Computed values

* OH/H-terminated Si(100)-(2×1) (one of each per dimer, all OH on the same side of the dimer row), band of the antisymmetric C-H stretch of CH3 bonded to Si (6 modes per cell) at the reacting site after the step O-H* + SiMe3(NMe2) → O-SiMe3* + HNMe2, 1.2 nm² cell: r²SCAN+rVV10 (remark: the product may have lower forms) harmonic wavenumber (intensity-weighted mean) 3096 cm-1, anharmonic wavenumber (Morse estimate) 2968 cm-1, harmonic wavenumber with D in place of H 2289 cm-1
* Q³ α-cristobalite SiO₂(101) surface (4.9 SiOH nm⁻²), band of the antisymmetric N-C stretch of CH3 bonded to N (mixed with the rock of CH3 bonded to N; the higher in wavenumber of 2 such; one mode per cell) at the reacting site after the step O-H* + HfCp(NMe2)3 → O-Hf(C5H5)(NMe2)2* + HNMe2, 1.6 nm² cell: DFT (PBEsol) (remark: such values missed their lab check in r2SCAN+rVV10; the product may have lower forms) harmonic wavenumber 1171 cm-1